compound  symmetry  case  functional  remark  CBM effective mass [mₑ]
ZrSi5N8  R-3m  -  r²SCAN  -  0.51
InGaN2  P3m1  -1.2% biaxial strain in the (0001) plane  PBEsol  doubtful: the gap is so narrow that the bands may be inverted  0.05
Sc2Ge2Te5  P-3m1, no. 164  +1% biaxial strain in the (11-20) plane, other dimensions held  r2SCAN+rVV10  doubtful  0.58
Al5C3N  P6_3/mmc, no. 194  +2% uniaxial strain along [0001], other dimensions held  PBE+D3  -  0.35
Pb4SSe2Te  R3m, no. 160  +0.5% biaxial strain in the (0001) plane  LDA  doubtful  0.12
LuInGa2O6  R3  -  PBEsol  -  0.26
SrBiSbO6  P312, no. 149  at 5 GPa  PBEsol  -  0.42
Sn3PtS7Se  R3m, no. 160  +1% uniaxial strain along [0001], other dimensions held  PW91  doubtful  0.53